With MACE-MPA-0 (machine-learned potential), we obtain for Sc3ZnN (space group P63/m) (remark: without LO-TO splitting) a highest zone-center phonon of 483 cm-1.
With PBEsol, we obtain for Zr<sub>4</sub>O (space group Pm-3m, cubic) (remark: without LO-TO splitting) a highest zone-center phonon of 469 cm-1.
With r2SCAN, we obtain for Zn<sub>2</sub>Hg<sub>2</sub>SeTe<sub>3</sub> (space group P3m1, trigonal) (-0.8% equibiaxial strain in (10-10)) (remark: without LO-TO splitting) a highest zone-center phonon of 188 cm-1.
With PBEsol, we obtain for Ag<sub>3</sub>VS<sub>2</sub>Se<sub>2</sub> (space group Cmm2, orthorhombic) (cell parameters taken from Na<sub>3</sub>VS<sub>2</sub>Se<sub>2</sub>) (remark: without LO-TO splitting) a highest zone-center phonon of 448 cm-1.
With PBEsol, we obtain for Ti<sub>5</sub>Ir (space group Cmmm, orthorhombic) (remark: without LO-TO splitting) a highest zone-center phonon of 277 cm-1.
With PBEsol, we obtain for NaLiZrSe3 (space group C2/m) (-1.6% biaxial strain in the (001) plane) (remark: without LO-TO splitting) a highest zone-center phonon of 292 cm-1.
With BEEF-vdW, we obtain for TiPtS<sub>2</sub>Se<sub>2</sub> (space group P-3m1, trigonal) (remark: doubtful: it relaxed to a cell whose proportions differ from the given one's by over 8%; without LO-TO splitting) a highest zone-center phonon of 318 cm-1.
With HSE06, we obtain for ordered Mg<sub>0.4</sub>Cd<sub>0.6</sub>Se (space group R-3m, rhombohedral) (remark: without LO-TO splitting) a highest zone-center phonon of 300 cm-1.
With HSE12, we obtain for C15 NbCo<sub>2</sub> (space group Fd-3m, cubic) (remark: without LO-TO splitting) a highest zone-center phonon of 414 cm-1.
Calculations on Cd<sub>2</sub>MnS<sub>3</sub> (space group P6<sub>3</sub>mc, hexagonal) with PET-OMat-S (machine-learned potential) (remark: not the ground state; without LO-TO splitting) yield a highest zone-center phonon of 307 cm-1.
Calculations on In<sub>2</sub>GaPSb<sub>2</sub> (space group I-4m2, tetragonal) with PBEsol (remark: without LO-TO splitting) yield a highest zone-center phonon of 284 cm-1.
With r2SCAN, we obtain for Ba<sub>4</sub>BiAsO<sub>8</sub> (space group Cmmm, orthorhombic) ([100] axis strained uniaxially by +1.5%) (remark: without LO-TO splitting) a highest zone-center phonon of 654 cm-1.
With SG4, we obtain for BaNiCu (space group P-6m2, hexagonal) (remark: without LO-TO splitting) a highest zone-center phonon of 213 cm-1.
With HSE06, we obtain for FrScTe<sub>2</sub> (space group P6<sub>3</sub>/mmc, hexagonal) (remark: without LO-TO splitting) a highest zone-center phonon of 246 cm-1.
With PET-MAD-S 1.6 (machine-learned potential), we obtain for WVSiN (space group Pmm2, orthorhombic) (remark: without LO-TO splitting) a highest zone-center phonon of 623 cm-1.
Calculations on PtSi2 (space group Fm-3m) with HSE12s+SOC (remark: without LO-TO splitting) yield a highest zone-center phonon of 318 cm-1.
Calculations on 3R-TaSe2 (space group R3m) with r2SCAN+D3(BJ) (remark: without LO-TO splitting) yield a highest zone-center phonon of 255 cm-1.
With PBEsol, we obtain for Hf<sub>2</sub>V<sub>3</sub>Cu (space group R-3m, rhombohedral) (remark: without LO-TO splitting) a highest zone-center phonon of 301 cm-1.
With PET-OMAD-S (machine-learned potential), we obtain for Ca5STe4 (space group I-4m2) (remark: without LO-TO splitting) a highest zone-center phonon of 324 cm-1.
Calculations on Bi3InO (space group Pm-3m) with PBEsol (remark: without LO-TO splitting) yield a highest zone-center phonon of 115 cm-1.
Calculations on V<sub>4</sub>In<sub>3</sub> (space group P6/mmm, hexagonal) with r2SCAN (remark: not the ground state; doubtful; without LO-TO splitting) yield a highest zone-center phonon of 397 cm-1.
With PBEsol, we obtain for Ca2P2O7 (space group C2/m) (remark: without LO-TO splitting) a highest zone-center phonon of 1069 cm-1.
With PBEsol, we obtain for LaTaAs<sub>2</sub> (space group R-3m, rhombohedral) (remark: without LO-TO splitting) a highest zone-center phonon of 219 cm-1.
With r2SCAN+D4, we obtain for KNaSe (space group P4/nmm, tetragonal) (remark: without LO-TO splitting) a highest zone-center phonon of 213 cm-1.
Calculations on awaruite (Ni<sub>3</sub>Fe) (uniaxially strained by -3% along [110], zero transverse strain) with EAM (force field) (remark: without LO-TO splitting) yield a highest zone-center phonon of 339 cm-1.
Calculations on Y2CuZnP2O2 (space group P-4m2) (on the lattice of Y2CuZnAs2O2) with HSE06 (remark: without LO-TO splitting) yield a highest zone-center phonon of 527 cm-1.
With PET-OMAD-S (machine-learned potential), we obtain for Sn<sub>2</sub>HfSiO<sub>8</sub> (space group Cmm2, orthorhombic) (remark: without LO-TO splitting) a highest zone-center phonon of 795 cm-1.
With PET-MAD-S 1.6 (machine-learned potential), we obtain for MgZr<sub>3</sub>C (space group Pm-3m, cubic) (remark: without LO-TO splitting) a highest zone-center phonon of 537 cm-1.
With r2SCAN, we obtain for LuMoO<sub>4</sub>Br (space group P-1, triclinic) ([001] axis strained uniaxially by +1.6%) (remark: without LO-TO splitting) a highest zone-center phonon of 957 cm-1.
Calculations on HfZr<sub>3</sub>S<sub>3</sub>Se<sub>5</sub> (space group P3m1, trigonal) with rVV10 (remark: without LO-TO splitting) yield a highest zone-center phonon of 306 cm-1.
With r2SCAN, we obtain for Cs<sub>5</sub>CuO<sub>2</sub>Te (space group P4/mmm, tetragonal) (remark: without LO-TO splitting) a highest zone-center phonon of 611 cm-1.
Calculations on Au<sub>2</sub>Ag<sub>8</sub>InSb (space group C2/m, monoclinic) with PET-MAD-S 1.6 (machine-learned potential) (remark: without LO-TO splitting) yield a highest zone-center phonon of 149 cm-1.